DFT results

an Al vacancy near the interface of a SiO2 layer on the polar faces of Al0.25Ga0.75N (5.8 Å deep in Al0.25Ga0.75N, measured from interface 1 (metal-polar (0001) face of Al0.25Ga0.75N against SiO2), 4 N neighbours) was studied in DFT-HSE06 (remark: one site in one model; not converged with the cell's size; an unsure charge correction; this method missed its lab check), where its vertical level above valence band of Al0.25Ga0.75N (charge -2 to -3) equals 3.04 eV, its relaxation energy after the vertical transition (charge -2 to -3) equals 0.75 eV, its vertical level above valence band of Al0.25Ga0.75N (charge -3 to -2) equals 1.69 eV, its relaxation energy after the vertical transition (charge -3 to -2) equals 0.59 eV and its mass-weighted displacement ΔQ between the charge states (-2/-3) equals 2.2 amu^½ Å.
an Al vacancy near the interface of Al2O3 on Al0.25Ga0.75N(0001) (4.1 Å into the Al0.25Ga0.75N from interface 2, the N face, (000-1), of Al0.25Ga0.75N against Al2O3, at a site bonded to 4 N) was studied in DFT-HSE06 (remark: one site in one model; this method missed its lab check), where its vertical level above valence band of Al0.25Ga0.75N (charge -1 to -2) equals 2.68 eV, its relaxation energy after the vertical transition (charge -1 to -2) equals 0.69 eV, its vertical level above valence band of Al0.25Ga0.75N (charge -2 to -1) equals 1.37 eV, its relaxation energy after the vertical transition (charge -2 to -1) equals 0.62 eV and its mass-weighted displacement ΔQ between the charge states (-1/-2) equals 1.9 amu^½ Å.